Simulation summary

Formula, Symmetry, Case, Theory, Remark, Result
rhombohedral Al4C3, R-3m, +2.4% biaxial strain in the (11-20) plane, PBE, doubtful, me* 0.35 mₑ
YLuAsBi, R3m, -, MACE-MPA-0 (machine-learned potential), -, ΔEf -1.1 eV per atom
Al3As2Sb, Imm2, +3.38% shear strain between [100] and [001], B3LYP, -, calculated band gap 2.5 eV
TaVFe, Amm2, -, PBE, -, V/N 14 Å^3/atom
Al (aluminum), I4/mmm, -, TPSS, -, electronic density of states at the Fermi level N(EF) 0.453 states/eV per atom; mean magnitude of the group velocity on the Fermi surface 14.79 10⁵ m/s
Hf3ZrO8, Amm2, +1% uniaxial strain along [001], MACE-MPA-0 (machine-learned potential), -, V/N 11 Å^3/atom
Ba3Zr2Te7, I4/mmm, -, r2SCAN+D3(BJ)-ATM, -, V/N 37 Å^3/atom
2H delafossite AuAlO2, -, -, PBEsol, -, V/N 11 Å^3/atom